First-principles data

Rh5Pd3Mo (Imm2, #44) / DFT (PBEsol) / volume per atom 14.0 Å3/atom
Al3CuY2 (11-20) (P3m1, #156), 8.9-Å-thick slab / HISS / calculated band gap Eg 0.00 eV
3R-InAgO2, Ti at the In position, 1 in every 7 substituted / hybrid DFT (HSE06) / ΔE_sub -3.38 eV
Pb4O2SBr2 (010) (C2/m, #12), 6.1-Å-thick slab / DFT (r2SCAN) / E_vac − E_CBM 3.39 eV
Nb2Mn3Pt (R-3m) / HSEsol / electronic density of states near the Fermi level (within about 0.4 eV) 0.555 states/eV per atom
SrAu2Cu (R-3m), Ni substituting for Cu, 1 in 8 / DFT (PBEsol) / electronic density of states near the Fermi level (within about 0.4 eV) 0.368 states/eV per atom
Sn2Pb2SSe3 (110) (P4mm, #99), 9.0-Å-thick slab / DFT (PBEsol) / calculated band gap Eg 0.49 eV
InCu2LaO4 (P-3m1, #164) / hybrid DFT (HSE06) / volume per atom 16.0 Å3/atom
MoVF6 (R-3, #148), neutral missing Mo atom, 32-atom simulation cell / r2SCAN+rVV10 / cell spin magnetic moment 14 Bohr magnetons / max. atomic spin moment ms 1.886 Bohr magnetons
In3Sc2Sr (P4/mmm, #123) / hybrid DFT (HSE06) / electronic density of states near the Fermi level (within about 0.4 eV) 0.514 states/eV per atom
Zn2Cd2MgS5 (Imm2, #44) / PET-OMAD-S (machine-learned potential) / bulk elastic modulus 65 GPa
ordered InP0.75Sb0.25 (Pmm2, #25), Fe at the In position (next to 2 P and 2 Sb), 1 in every 16 substituted / hybrid DFT (HSE06) / calculated maximum gap around the Fermi energy 0.370 eV / calculated HOMO-LUMO gap 0.370 eV / cell spin magnetic moment 3 Bohr magnetons / max. atomic spin moment ms 3.257 Bohr magnetons